First-principles data

Calculations on a neutral S-on-Mo antisite (next to 6 S) in W2Mo2S7Se (space group Pm) (24-atom cell) with rev-vdW-DF2 yield a calculated widest band gap in the vicinity of the Fermi level of 0.455 eV and a calculated ε(lowest unoccupied) − ε(highest occupied) of 0.074 eV.

Calculations on the point defect F_{i}^0 in Si2GeO6 (space group C2) (36-atom cell) with DFT-PBE yield a calculated widest band gap in the vicinity of the Fermi level of 3.991 eV and a calculated ε(lowest unoccupied) − ε(highest occupied) of 0.489 eV.